Simulation summary

When an In–Zn defect pair (In_Ga–Zn_Ga) in α-GaN (charge 0, spin 1/2, about Cs symmetry, nucleus: Ga with 4 N at 1.91 to 1.95 Å, 3.8 Å from the atom with the most spin, mean of 2 alike) is calculated with DD-PBE0 on HSE06 geometries, the quadrupole coupling eQVzz/h of ⁶⁹Ga is -7.62 MHz and the net spin on the atom (in its Voronoi cell) is -0.002 electrons.
When one Fe adatom at the triangular-microfaceted B step of the Hf(0001) surface is calculated with PBEsol (remark: the same calculation in r2SCAN+rVV10 missed its lab check on barriers; the adatom is metastable, as it's lower once it enters or rearranges the surface; a lower route may have been missed; functionals disagree on its spin), the hopping barrier on the upper terrace is 0.250 eV and the barrier for descending the step by a hop, from its upper edge is 1.500 eV.
When the gas-phase reaction Rh(hfac)(CO) + HCl → RhH(hfac)Cl(CO) (hfac: hexafluoroacetylacetonate) is calculated with ωB97X-D3(BJ), the Hirshfeld charge on the Rh in the product is 0.44 e.
We ran HSE06 ΔSCF on r²SCAN+rVV10 geometries on a Br atom (bonded to Ti of the surface; accepting an H bond from O) of reacted HBr (split into Br (on Ti) and H (on O)) on chlorinated rutile TiO2(110), with 2.6 terminal Cl and 2.6 bridging Cl per nm² (surface coverage 0.87 nm⁻²) (remark: its lab check passed, but had no case like this; other products may be lower) and found that its core-level Br 3d5/2 binding energy (from the vacuum level of the adsorbate-free surface, calibrated to one measured line) is 74.46 eV.
When an O atom (bonded to 4 Ga; 3.62 Å from the defect) at interstitial H (charge +1; as a hydroxyl; nearest metals Ga at 2.4 Å, Ga at 2.4 Å, Ga at 2.8 Å, Zn at 3.0 Å and Ga at 3.1 Å) in amorphous In-Ga-Zn-O (In:Ga:Zn = 1:4:1) is calculated with LAK on r²SCAN geometries (remark: such values missed their lab check; a learned potential made the glass), the quadrupole coupling C_Q of ¹⁷O is 2.99 MHz.
We ran r2SCAN on grain-boundary diffusion of H along the (11-23)[1-100] symmetric tilt boundary of hcp Ru (remark: this method missed its lab check) and found that its activation energy including any defect formation (along [1-100]) is 0.30 eV, its activation energy including any defect formation (along [11-2-2]) is 0.52 eV, its activation energy in the easiest direction minus the bulk's is -0.22 eV and its activation energy in the easiest direction minus the bulk's, plus the segregation energy is -0.42 eV.
When the gas-phase oxidative addition Ir(CH2CHCH2)(CO)3 + CH3CH2I → Ir(CH2CHCH2)(C2H5)I(CO)3 is calculated with PW6B95-D3(BJ)//ωB97X-D3(BJ) (remark: the same calculation in ωB97M-V missed its lab check on activation energies; backside and radical paths weren't searched), the activation enthalpy at 298 K (from separated reactants, singlet path) is 157.4 kJ/mol.
When the band of the antisymmetric Ru-C stretch of CH bonded to two C and Ru (mixed with the skeletal bend at C bonded to three C and Ru; skeletal bend at CH bonded to two C and Ru; the lower in wavenumber of 2 such; one mode per cell) at the reacting site after the step Ru(EtCp)2 → C14H17Ru* + H* (Ru(EtCp)2 dissociates at a C-H bond of an ethyl's CH3) on Ir(111)-(2×2)-O (fcc hollow, 1/4 ML) (cell area 1.0 nm²) is calculated with r²SCAN+rVV10 (remark: the product may have lower forms), the mean length of the stretching bonds is 2.181 Å, the Cartesian force constant between the bond's two atoms (along the bond) is 6.3 eV/Å² and the share of the named motion in the band is 38 %.
We ran RPBE//r²SCAN+rVV10 on the etch step *Zn + *OH + HF(g) + H2O(g) → *Zn-F + H2O(g) + H2O(g) (HF turning OH into H2O, with H2O as the proton's relay) on hydroxylated wurtzite ZnO(10-10), with 3.0 terminal OH, 3.0 bridging OH and 3.0 H2O per nm² (1.34 nm² surface cell) (remark: not checked against measurements) and found that its co-adsorption energy of both molecules before reaction (negative if bound) is -0.66 eV, its reaction energy (from the separated reactants to the separated products) is -0.39 eV, its reaction energy (from the separated reactants to the adsorbed products, before desorption) is -0.50 eV and its desorption energy of both gaseous products is 0.11 eV.
We ran PBEsol (partly with r²SCAN force constants) + T-matrix and Boltzmann transport on interstitial Si in B3 AlSb (+2 charge state, excluding phonon scattering by free carriers) (remark: the same calculation in r2SCAN missed its lab check on dopants that give free carriers; the defect's scattering is probably a little low) and found that its lattice thermal conductivity at 300 K (1e17 defects/cm³) is 40.7 W/(m K), its lattice thermal conductivity at 300 K (1e18 defects/cm³) is 40.3 W/(m K), its lattice thermal conductivity at 300 K (1e19 defects/cm³) is 36.5 W/(m K), its lattice thermal conductivity at 300 K (1e20 defects/cm³) is 23.4 W/(m K) and its lattice thermal conductivity at 300 K (1e21 defects/cm³) is 10.3 W/(m K).
When a neutral Ge atom on Ga's site in clean GaAs(111)B-2×2 (1.66 nm² cell) is calculated with r²SCAN+rVV10 (remark: includes a rearrangement of the surface), the mean length of the Ge atom's bonds to the host (in the sixth atomic layer) is 2.52 Å.
When La on Mg's site in MgZnSe2 (space group P-4m2) (an ordered alloy) is calculated with r²SCAN+rVV10, the distance from the La atom to its nearest neighbour, Se (charge +1) is 2.83 Å and the displacement of the La atom from the lattice site (charge +1) is 0.04 Å.
We ran TASK on Si on C's site near the interface of Al2O3 on 4H-SiC(0001) (3.2 Å into the 4H-SiC from interface 2, the C face, (000-1), of 4H-SiC against Al2O3, at a site bonded to 4 Si) (remark: one site in one model; the same calculation in HSE06 missed its lab check) and found that its effective correlation energy U (charge +1) is 0.45 eV, its effective correlation energy U (charge 0) is 2.21 eV and its effective correlation energy U (charge -1) is -0.65 eV.
We ran optB88-vdW//rev-vdW-DF2 on the reaction Rh(CH2CHCHCH2)(Cp)* → Rh(CH2CHCHCH2)* + (Cp)* on Rh(100) (remark: this method puts whole depositions too far uphill; an adsorbate's ring lies on the surface, and has nearly left its metal) and found that its reaction energy (each species adsorbed separately) is -0.87 eV.
When a Ge–vacancy defect pair (Ge_Si–V_O) in α-quartz SiO2 (space group #154) (net magnetization 1 μB (q = -1), 0 μB (q = -2)) is calculated with r2SCAN (remark: the same atoms are lower as another defect; such values missed their lab check), the emission width at 0 K (hole capture at charge -2) is 0.60 eV.
We ran optB88-vdW on rev-vdW-DF2 geometries on an ordered monolayer of the thiol C10H5F17S (R-SH → RS* + H*, R = 1H,1H,2H,2H-perfluorodecyl, H* on a surface anion) on bare MgO(100) surface (remark: this kind of calculation missed its lab check; at one density or more, protons moved, so the layer isn't quite the equation's product) and found that its packing density with the lowest energy per molecule (out of 2.84, 3.25 and 3.79) is 3.79 molecules/nm².
We ran rev-vdW-DF2 on the reaction RhCl(CO)2* → Rh(CO)2* + Cl* on Si-terminated MnP-type RhSi(011) (axes b < a < c) precovered with 7.6 Cl per nm² (surface cell area 1.58 nm²) (remark: this method missed its lab check on clean surfaces' barriers; the layer rearranges into a higher form than its reference, and a lower one may exist; any barrier to entering the layer is left out) and found that its energy of the transition state relative to the gas-phase reactant is -1.97 eV.
When an As vacancy carrying 2 added H near the interface of an Al2O3 layer on Ga-terminated GaAs(001) (1.7 Å deep in GaAs, from interface 1 at its cation-terminated top (001) face bordering Al2O3) is calculated with r2SCAN (remark: one site in one model; the defect moves or rebonds away from this site; includes a wider rearrangement of the stack; a lower state of another sort isn't counted; not checked against measurements), the passivation reaction energy (negative if exothermic) exchanging atoms with H2 molecules (Fermi level at mid-gap of GaAs) is -1.12 eV.
We ran HSE06 on a C–Pt defect pair (C_Si–Pt_Si) in diamond cubic Si (space group #227) (net magnetization 0 μB (q = 0), 1 μB (q = -1)) (remark: such values missed their lab check) and found that its emission width at 0 K (hole capture at charge -1) is 0.11 eV.
We ran HSE06 on a N–Ga defect pair (N_O–Ga_i) in β-Ga2O3 (charge +1, spin 1/2, on the O site with 3 Ga at a mean 1.87 Å, about Cs symmetry, nucleus: O with 3 Ga at 1.84 to 1.98 Å, 3.08 Å from the atom with the most spin, mean of 2 alike) (remark: this charge is never the stable one) and found that its principal ¹⁷O hyperfine value (smallest in size) is -65.6 MHz, its principal ¹⁷O hyperfine value (middle in size) is -65.8 MHz, its principal ¹⁷O hyperfine value (largest in size) is -101 MHz and its core-polarization part of the isotropic ¹⁷O hyperfine coupling is 8.59 MHz.
When thermal ALD of MoSi2 on Si-terminated tetragonal MoSi2(112) using MoF6 and then SiH4 (doses: 10 Pa for 2 s then 100 Pa for 10 s, with 5 s purges) is calculated with a mean-field microkinetic model on RPBE//rev-vdW-DF2 (worse than guessing on published processes) (remark: this model missed its lab check; some by-products' volatility is assumed; saturation is unsure, as dense layers rebuild the surface; no growth of MoSi2; that may be false, as this functional puts deposition too far uphill), the net Mo growth per cycle (200 °C) is 0.00 atoms/nm², the net Si growth per cycle (200 °C) is 0.00 atoms/nm², the net Mo growth per cycle (300 °C) is 0.00 atoms/nm² and the net Si growth per cycle (300 °C) is -0.075 atoms/nm².
We ran RPBE ΔSCF on r²SCAN+rVV10 geometries on a Hf atom (bonded to 4 Cl, and to 2 Pt of the surface) of intact adsorbed HfCl4 on bare Pt(111) (coverage 0.94 per nm²) (remark: not checked against measurements; less sure for a transition metal in a compound) and found that its core-level Hf 4f7/2 binding-energy shift (relative to Hf bonded to 4 Cl in gaseous HfCl4, after adding the adsorbate-free surface's work function) is -2.72 eV.
When interstitial B at the coincidence interface of tetragonal WSi2(110) with Ta-terminated WC-type TaN(0001) (one solute atom per 0.71 nm², matched at 4:9 surface cells, rotated by 0.2°, TaN strained by 3.1% and 2.3%) is calculated with PBEsol (remark: not checked against measurements; an idealized interface, with no sites tried inside the TaN), the segregation energy from an interstitial site in bulk WSi2 (negative if bound) (most stable site) is -2.41 eV.
When an N atom (bonded to 2 C and Hf, and to Hf of the surface; one of 2 alike) of intact adsorbed Hf(NEtMe)4 on surface-hydroxylated m-HfO2(-111) (2.3 OH_t and 2.3 OH_br per nm²) (surface coverage 0.76 nm⁻²) is calculated with HSE06 ΔSCF on r²SCAN+rVV10 geometries (remark: not checked against measurements), the core-level N 1s binding-energy shift (relative to N bonded to 2 C and Hf in gaseous Hf(NEtMe)4) is -0.11 eV.
We ran r²SCAN + harmonic transition-state theory on an O-vacancy center near the interface of a nitrided SiO2 gate dielectric on polar-oriented 4H-SiC (5.6 Å into the amorphous SiO2 from interface 1, the Si face, (0001), of 4H-SiC against nitrided SiO2, total charge +1, reaction: Si-H-Si → Si-Si + H on a nearby anion) (remark: one path at one site in one model; only H's modes are counted; no tunnelling; not checked against measurements) and found that its kinetic isotope effect on the forward rate, hydrogen over deuterium (at 125 °C) is 1.7, its kinetic isotope effect on the forward rate, hydrogen over deuterium (at 400 °C) is 1.5, its kinetic isotope effect on the reverse rate, hydrogen over deuterium (at 125 °C) is 2.3 and its kinetic isotope effect on the reverse rate, hydrogen over deuterium (at 400 °C) is 1.7.
When one adsorbed Au atom on a (111)-oriented Al substrate compressed by 1.5% along both in-plane directions is calculated with r²SCAN+rVV10, the distance to the nearest Al atom (at its lowest site) is 2.49 Å, the height above the clean surface's outermost atom (at its lowest site) is 1.81 Å, the magnitude of its Hirshfeld spin moment (at its lowest site) is 0.00 μB and the energy in the hcp hollow less that in the fcc hollow is 0.036 eV.
When a free-standing 2.91 nm thick (110) film of OsSi (space group #221) (14 atomic layers thick, [001] transport direction, T = 300 K) is calculated with PBEsol on rescaled r²SCAN geometries (remark: not checked against measurements), the ballistic conductance per width (Fermi level shifted by -0.2 eV) is 23.0 G₀/nm, the ballistic conductance per width (Fermi level shifted by -0.1 eV) is 21.0 G₀/nm, the ballistic conductance per width (Fermi level shifted by +0.1 eV) is 20.0 G₀/nm and the ballistic conductance per width (Fermi level shifted by +0.2 eV) is 19.6 G₀/nm.
When interstitial Cr in Si2CN4 (space group #41) is calculated with HSE06 (remark: a lower state may be missing; less sure for a partly filled d or f shell; a charge may not be stable; the carriers may be the host's own; the host's gap may be too narrow; this method missed its lab check), the transition level above valence band (-1/-2) is 4.34 eV, the transition level below conduction band (-1/-2) is 1.45 eV, the transition level above valence band (-2/-4) is 5.66 eV and the transition level below conduction band (-2/-4) is 0.12 eV.
When a surface O atom (bonded to 2 Al, and to Ga of the adsorbate; level with the adsorbate-free surface's top heavy atom) beside intact adsorbed GaMe3 on bare amorphous Al2O3 (coverage 0.90 per nm²) is calculated with r²SCAN ΔSCF on r²SCAN+rVV10 geometries (remark: its lab check passed, but had no case like this; one small patch, and a learned potential made the glass; partly dissociated, with a bond stretched by over 18%; at best metastable, as a reacted form is lower), the core-level O 1s binding energy (from the vacuum level of the adsorbate-free surface, calibrated to one measured line) is 536.47 eV, the core-level O 1s binding-energy shift (relative to the substrate's own line) is -0.41 eV, the initial-state part of the O 1s shift (relative to the substrate's own line) is -0.26 eV and the final-state (screening) part of the O 1s shift (relative to the substrate's own line) is -0.15 eV.
We ran ωB97X-D3(BJ) on the reactant complex of the gas-phase ligand exchange Ir(Me-amd)(CO)2 + Zn(C2H5)2 → Ir(C2H5)(CO)2 + Zn(Me-amd)(C2H5) (singlet; Me-amd: N,N'-dimethylacetamidinate) and found that its entropy at 298 K and 1 bar relative to the separated reactants is -196.5 J/(mol K), its Ir-Zn distance (additional bond between the two reactants) is 2.84 Å, its Ir-Zn Mayer bond order (additional bond between the two reactants) is 0.15 and its total Hirshfeld charge on the first reactant's atoms is 0.18 e.
We ran r²SCAN ΔSCF on r²SCAN+rVV10 geometries on a Ti atom (bonded to 4 Cl, and to 2 O of the surface) of intact adsorbed TiCl4 on (10-10)-oriented AlN whose outermost Al atoms each carry one OH and whose outermost N atoms each carry one H (surface coverage 1.08 nm⁻²) (remark: not checked against measurements; the surface is metastable, as it has a lower form; less sure, as electrons probably drifted into a level that the hole pulls down; less sure for a transition metal in a compound) and found that its core-level Ti 2p3/2 binding-energy shift (relative to Ti bonded to 4 Cl in gaseous TiCl4) is -1.84 eV and its final-state (screening) part of the Ti 2p3/2 shift (relative to Ti bonded to 4 Cl in gaseous TiCl4) is -1.29 eV.
We ran HISS on O-deficient site (V_O) with added N close to the a-Hf0.5Zr0.5O2/a-SiO2 interface (at a depth of 1.2 Å in amorphous Hf0.5Zr0.5O2 from interface 1) (remark: one site in one model; a metastable level in HSE06; the defect moves or rebonds away from this site; includes a wider rearrangement of the stack; the same calculation in HSE06 missed its lab check) and found that its transition level above valence band of amorphous Hf0.5Zr0.5O2 (+1/0) is 2.19 eV.